Within transition-state theory with Eckart tunneling on PBE0-D3(BJ)//ωB97X-D3(BJ) (ωB97X-V for some structures), the vapor-phase conversion of MoI4 and SiH2Cl2 into MoHI3 and SiHCl2I by exchange of ligands (remark: not checked against measurements) is found to have a base-10 logarithm of the limiting high-pressure rate constant k_∞ in cm³ molecule⁻¹ s⁻¹ at 100 °C of -25.2, a base-10 logarithm of the limiting high-pressure rate constant k_∞ in cm³ molecule⁻¹ s⁻¹ at 200 °C of -23.0, a base-10 logarithm of the limiting high-pressure rate constant k_∞ in cm³ molecule⁻¹ s⁻¹ at 300 °C of -21.5 and a base-10 logarithm of the limiting high-pressure rate constant k_∞ in cm³ molecule⁻¹ s⁻¹ at 400 °C of -20.5.